zinc sulfide (ZnS) [P6_3mc, hexagonal], uniaxial [11-20] strain of +2.4% | Stillinger-Weber (force field) | strain energy Es 2.132 meV per atom | σ_uniaxial (tensile > 0) 1.564 GPa